Task: estimate the r²SCAN+U result for Mo3O6Y (Ia-3).
Answer: shear modulus 62 GPa and elastic modulus (E) 167 GPa

Q: What does r²SCAN give for YSbO4 (P2/c)?
A: The shear modulus is 70.8 GPa and the elastic modulus (E) is 178 GPa.